amorphous InGaZnO4 of low density (5.53 g/cm³), O vacancy holding one H (charge 0; as H on metal; the missing O was bonded to 1 In, 1 Ga and 1 Zn; nearest metals Zn at 1.8 Å, In at 2.4 Å, Ga at 2.8 Å, In at 3.2 Å and Zn at 3.4 Å) / HSE06 on r2SCAN geometries (remark: not checked against measurements; a learned potential made the glass; it may ionize in a larger cell; this form is never the stable one in HSE06) / root-mean-square width of the entire electron spin resonance spectrum arising from indium, gallium and hydrogen hyperfine interactions 626.9 mT / square root of the second central moment of the full EPR spectrum due to In, Ga and H hyperfine interactions without the nucleus contributing most 13.8 mT / PR_spin (fraction of cell, ≈170 atoms) 0.021